First-principles data

Calculations on ordered PbS0.5Se0.5 (R-3m, No. 166) with LDA (remark: doubtful: it includes the strain energy of another functional's geometry) yield an E_form of -0.5 eV atom⁻¹.
With PET-OMAD-S+D3(BJ) (machine-learned potential), we obtain for AgBiSCl2 (Cmcm, No. 63) an E_form of -0.7 eV atom⁻¹.
With SevenNet-l3i5 (machine-learned potential), we obtain for Pb3Ge5 (P3m1) (remark: doubtful: it relaxed to a cell whose proportions differ from the given one's by over 8%) an E_form of 0.1 eV atom⁻¹.
With SevenNet-0 (machine-learned potential), we obtain for Sn2Ge3C7 (P3m1, No. 156) (remark: doubtful: it relaxed to a cell whose proportions differ from the given one's by over 8%) an E_form of 1.0 eV atom⁻¹.
Calculations on Ba2BiTaO6 (P2_1/c, No. 14) with LAK (remark: doubtful: it includes the strain energy of another functional's geometry) yield an E_form of -2.7 eV atom⁻¹.
Calculations on SrAg4Sb2 (R-3m) with SevenNet-l3i5 (machine-learned potential) yield an E_form of -0.3 eV atom⁻¹.
Calculations on In2AlAs3 (C222_1, No. 20) with r²SCAN (remark: doubtful: it includes the strain energy of another functional's geometry) yield an E_form of -0.5 eV atom⁻¹.
Calculations on La2LuTaO7 (Cmmm) with RPBE (remark: doubtful: it includes the strain energy of another functional's geometry) yield an E_form of -3.1 eV atom⁻¹.